Q: What does r2SCAN+rVV10 give for the (10-1) triclinic P<sub>4</sub>O<sub>7</sub>Se surface (space group P-1)?
A: The γ<sub>surf</sub> is 0.14 J/m^2.

Task: estimate the DFT-r2SCAN result for the (001) tetragonal Zn<sub>2</sub>GeS<sub>4</sub> surface (space group I-4).
Answer: γ<sub>surf</sub> 0.61 J/m^2

Q: What does r2SCAN+D4 give for the (010) surface of P4Se5 (space group Pna21)?
A: The γ<sub>surf</sub> is 0.16 J/m^2.

Q: What does DFT-r2SCAN give for the (10-11) trigonal Mg<sub>3</sub>P<sub>2</sub> surface (space group P-3m1)?
A: The γ<sub>surf</sub> is 0.64 J/m^2.

Q: What does DFT-r2SCAN give for the (211) tetragonal ordered MgSn<sub>0.5</sub>Ge<sub>0.5</sub>N<sub>2</sub> surface (space group I-42m) (remark: may be polar)?
A: The γ<sub>surf</sub> is 2.01 J/m^2.

Q: What does DFT-r2SCAN give for the (101) monoclinic PtAgO<sub>2</sub> surface (space group P2/m)?
A: The γ<sub>surf</sub> is 1.16 J/m^2.

Q: What does DFT-r2SCAN give for the (111) surface of Ca4ZrN4 (space group P-1)?
A: The γ<sub>surf</sub> is 1.23 J/m^2.

Q: What does DFT-r2SCAN give for the (311) cubic SrK<sub>6</sub>Br<sub>8</sub> surface (space group Fm-3m)?
A: The γ<sub>surf</sub> is 0.24 J/m^2.

Q: What does DFT-r2SCAN give for the (010) surface of SrMgF4 (space group Cmc21)?
A: The γ<sub>surf</sub> is 0.46 J/m^2.

Task: estimate the r2SCAN+rVV10 result for the (100) monoclinic POBr<sub>2</sub>F surface (space group P2<sub>1</sub>/c) (remark: perhaps lowered by a distortion).
Answer: γ<sub>surf</sub> 0.11 J/m^2

Task: estimate the DFT-r2SCAN result for the (0001) hexagonal NbTlSe<sub>2</sub> surface (space group P-6m2).
Answer: γ<sub>surf</sub> 0.19 J/m^2

Q: What does DFT-r2SCAN give for the (100) orthorhombic ordered Mg<sub>0.75</sub>Zn<sub>0.25</sub>S surface (space group Pmn2<sub>1</sub>)?
A: The γ<sub>surf</sub> is 0.60 J/m^2.